Formula; Symmetry; Method; Formation energy [eV/atom]
Ba6Ga2O; P2_1/c, #14; DFT (r2SCAN); -0.83
TlIn4; I4/m; r2SCAN+rVV10; 0.01